Computed values

scalar-relativistic r²SCAN gives a pair of neutral La and Re atoms in vacuum (lowest state found, repulsive part of V(R), classical collision of moving La with stationary Re, lab-frame projectile energy) (remark: not checked against measurements) a nuclear stopping power per unit atomic number density at 175 eV of 459 eV Å², a nuclear stopping power per unit atomic number density at 524 eV of 944 eV Å², a nuclear stopping power per unit atomic number density at 1746 eV of 1870 eV Å² and a nuclear stopping power per unit atomic number density at 5238 eV of 3180 eV Å².